DFT results

[DFT-r2SCAN] low-density amorphous InGaZnO₄ (5.53 g/cm³), O atom (bonded to 2 In and 1 Zn at 1.91 to 2.19 Å), melt-quench model no. 6, without defects (remark: such values missed their lab check; a learned potential made the glass; the sign means little, as η is near 1): ¹⁷O C_Q = 2.01 MHz, asymmetry ηQ of the quadrupole coupling tensor = 0.93